{"formula": "Ni3CrS4", "sg": "P-43m", "xc": "r²SCAN", "magnetic moment on the nickel atom [Bohr magnetons]": 0.54, "magnetic moment on the chromium atom [Bohr magnetons]": -0.33, "magnetic moment on the sulfur atom [Bohr magnetons]": 0.08}
{"formula": "Fe3Ti", "sg": "Fm-3m, cubic", "xc": "r²SCAN", "magnetic moment on the titanium atom [Bohr magnetons]": -0.99}
{"formula": "NbFe2Se3", "sg": "P21/m, monoclinic", "xc": "r2SCAN+rVV10", "magnetic moment on the niobium atom [Bohr magnetons]": -0.56}
{"formula": "Al6Rh5Ni", "sg": "Immm, orthorhombic", "xc": "r²SCAN", "magnetic moment on the nickel atom [Bohr magnetons]": 0.21}
{"formula": "RhEuH5", "sg": "P212121, orthorhombic", "xc": "r²SCAN", "magnetic moment on the europium atom [Bohr magnetons]": 6.60, "magnetic moment on the rhodium atom [Bohr magnetons]": 0.05}
{"formula": "IrCaF6", "sg": "Fm-3m, cubic", "xc": "r²SCAN", "magnetic moment on the iridium atom [Bohr magnetons]": 0.51}
{"formula": "Ba6RhS2I3", "sg": "C2/m", "xc": "r2SCAN+rVV10", "magnetic moment on the rhodium atom [Bohr magnetons]": -0.09}
{"formula": "GaNi3La2", "sg": "P63/mmc, hexagonal", "xc": "r²SCAN", "magnetic moment on the lanthanum atom [Bohr magnetons]": -0.03}
{"formula": "KCs2Sb2", "sg": "C2/c, monoclinic", "xc": "r2SCAN+rVV10", "magnetic moment on the cesium atom [Bohr magnetons]": 0.03, "magnetic moment on the antimony atom [Bohr magnetons]": 0.15}
{"formula": "CoCu4Br6F", "sg": "Cm, monoclinic", "xc": "r2SCAN+U", "magnetic moment on the cobalt atom [Bohr magnetons]": 2.62}
{"formula": "VBe2CsF8", "sg": "R-3, rhombohedral", "xc": "r2SCAN+U", "magnetic moment on the vanadium atom [Bohr magnetons]": 1.55}
{"formula": "VLa2CaO6", "sg": "R-3, rhombohedral", "xc": "r2SCAN+U", "magnetic moment on the vanadium atom [Bohr magnetons]": 0.79}